Simulation summary

1. tetragonal As2GaIn in I-42d, H_i center, in the growth that favours it most: r2SCAN+rVV10 with HSE06 band edges (remark: further charges may be stable) defect formation enthalpy with the Fermi energy at midgap 1.74 eV
2. rhombohedral perovskite GaLaO3, La diffusing interstitially, ion charge: 3, path: the easiest: r2SCAN on a learned potential's paths E_mig 0.45 eV
3. 2H-MoS2, nearest-neighbor Se_S–V_Mo pair: HSE06 pair binding energy (Se_S^{0} + V_Mo^{0} ⇌ (Se_S-V_Mo)^{0}, isolated defects minus complex) 0.18 eV, pair binding energy (Se_S^{0} + V_Mo^{-} ⇌ (Se_S-V_Mo)^{-}, isolated defects minus complex) 0.13 eV, pair binding energy (Se_S^{0} + V_Mo^{2-} ⇌ (Se_S-V_Mo)^{2-}, isolated defects minus complex) 0.15 eV
4. orthorhombic Mg3MoN4 in Pmn2_1, H_i center: DD-RSH-CAM (+/0) CTL above the VBM 3.48 eV, (+/0) CTL below the CBM 1.63 eV, (0/-) CTL above the VBM 3.64 eV, (0/-) CTL below the CBM 1.47 eV
5. Al3O3N in R-3m, N vacancy: r2SCAN with HSE06 band edges (remark: further charges may be stable) unpaired electron count at charge +3 0.00, unpaired electron count at charge +2 1, unpaired electron count at charge +1 0.00, unpaired electron count at charge 0 1
6. rhombohedral AlAsSeZn in R3m, Al_Zn center: HSE06 (+/0) CTL above the VBM 2.40 eV, (+/0) CTL below the CBM 0.02 eV
7. trigonal F3Y in P-3c1: r2SCAN with HSE06 band edges (remark: only lower bounds) p-type doping limit above the VBM 1.04 eV, depth of the n-type pinning level below E_C 1.36 eV
8. zinc-blende ZnSe in F-43m, N on Se's site next to N on Se's site: HSE06 (remark: the host may rearrange around N_Se–N_Se(+2)) pair binding energy (N_Se^{-} + N_Se^{-} + 4 h⁺ ⇌ (N_Se-N_Se)^{2+}, isolated defects minus complex) 3.17 eV
9. orthorhombic KSe6U2 in Immm, (013)-oriented surface, outermost layer Se, subsurface Se and Se: r2SCAN+rVV10 WF 5.19 eV
10. wurtzite BeO, nearest-neighbor F_O–H_i pair: PBE0 (2+/0) CTL above the VBM 4.74 eV, (0/2-) CTL above the VBM 8.92 eV
11. NaI3O8 in P-4, interstitial O: HSE06 (remark: further charges may be stable) (2+/+) CTL above the VBM 1.53 eV, (2+/+) CTL below the CBM 3.12 eV, (+/2-) CTL above the VBM 2.12 eV, (+/2-) CTL below the CBM 2.53 eV
12. Ge, Co_Ge center, in the growth that favours it most: r2SCAN with HSE06 band edges (remark: further charges may be stable) defect formation energy ΔH_D,q (q = +1, E_F = E_V) 2.11 eV, defect formation energy ΔH_D,q (q = 0, E_F = E_V) 1.70 eV, defect formation energy ΔH_D,q (q = -1, E_F = E_V) 1.86 eV, defect formation energy ΔH_D,q (q = -2, E_F = E_V) 2.63 eV, defect formation energy ΔH_D,q (q = -3, E_F = E_V) 3.69 eV
13. tetragonal MgSc2Zr in P4/mmm, (100)-oriented surface, outermost layer MgZr, subsurface 2 Sc: r2SCAN WF 3.30 eV
14. orthorhombic Ca3MgPd3 in Cmcm, (010)-oriented surface, outermost layer 2 Ca, subsurface Pd and 2 Pd: r2SCAN surface relaxation Δz of the outer Ca atoms (relative to the slab center, outward positive) -0.15 Å
15. YAuS2 in R-3m, Au vacancy, in the growth that favours it most: r2SCAN+rVV10 with HSE06 band edges defect formation enthalpy with the Fermi energy at midgap 0.09 eV
16. rhombohedral F6RbSb in R-3, (01-12)-oriented surface, outermost layer F, subsurface F, from the bulk band edges: HSE06 E_vac − E_VBM 11.39 eV
17. monoclinic Bi10Mo3O24 in C2, Bi_i center: HSE06 (remark: further charges may be stable) (-/3-) CTL above the VBM 3.11 eV, (-/3-) CTL below the CBM 0.70 eV
18. Ba2Ag2CoO2Se2 in I4/mmm, (001) surface, ending in half a plane of Ag over Se: r2SCAN surface energy 0.81 J/m^2
19. stannite Cu2CdGeSe4 in I-42m, (110) surface, ending in CdGeSe2 over Se, from the bulk band edges: r2SCAN E_vac − E_VBM 5.30 eV
20. monoclinic C15H10AgN5O4 in P2_1, (001)-oriented surface, outermost layer H (out of CH), subsurface H, C, C (out of CH) and H, from the bulk band edges: r2SCAN+rVV10 E_vac − E_VBM 5.06 eV
21. NaCu4Sb2 in R-3m, (10-11) surface, ending in Cu over Sb: r2SCAN half the trace of the surface stress tensor (tensile positive) 1.2 N/m
22. Sc2MgO in R-3m, (10-11) surface, ending in half a plane of Mg over Sc: r2SCAN surface relaxation Δz of the outer Mg atoms (relative to the slab center, outward positive) -0.07 Å
23. theta-Al2O3, nearest-neighbor V_O–H_i pair: HSE06 (remark: the atom fills the vacancy) magnetic moment (q = +1) 0 μ_B
24. monoclinic As3Mo2 in C2/m, (20-1)-oriented surface, outermost layer a half-occupied layer of As, subsurface As and Mo: r2SCAN averaged surface energy E_surf 1.49 J/m^2, average of the principal surface stresses (mean of both faces, tension positive) 1.9 N/m
25. C7H8O2S in P21/c: r2SCAN+rVV10 average volume per atom 9.5 Å³ per atom
26. Rb2ZnI4 in P21/m, (010) surface, ending in I over Rb2ZnI2, from the bulk band edges: r2SCAN+rVV10 E_vac − E_VBM 6.24 eV
27. Heusler LuPd2In in Fm-3m, (110) surface, ending in LuPd2In over LuPd2In: r2SCAN half the trace of the surface stress tensor (tensile positive) 2.0 N/m
28. tetragonal Cd2SeTe in I-42d, (102)-oriented surface, outermost layer Cd, subsurface Cd2Te2Se2, from the bulk band edges: r2SCAN+rVV10 conduction band minimum below the vacuum level 4.68 eV
29. tetragonal O25Ta9V in I-4, Si_V center: r2SCAN with HSE06 band edges (remark: further charges may be stable) (0/-) CTL above the VBM 0.96 eV, (0/-) CTL below the CBM 3.09 eV
30. orthorhombic Ge5Y3 in Fdd2, (031)-oriented surface, outermost layer a half-occupied layer of Ge, subsurface Ge and Ge: r2SCAN WF 3.99 eV
31. Ni3Si in Pm-3m, (111) surface, ending in Ni3Si over Ni3Si: r2SCAN surface relaxation Δz of the outer Ni atoms (relative to the slab center, outward positive) -0.02 Å, surface relaxation Δz of the outer Si atoms (relative to the slab center, outward positive) -0.01 Å
32. sinoite (N2OSi2), nearest-neighbor F_O–P_Si pair: r2SCAN pair binding energy (F_O^{+} + P_Si^{+} ⇌ (F_O-P_Si)^{2+}, isolated defects minus complex) -1.29 eV, pair binding energy (F_O^{-} + P_Si^{+} ⇌ (F_O-P_Si)^{0}, isolated defects minus complex) 2.12 eV, pair binding energy (F_O^{-} + P_Si^{-} ⇌ (F_O-P_Si)^{2-}, isolated defects minus complex) 0.96 eV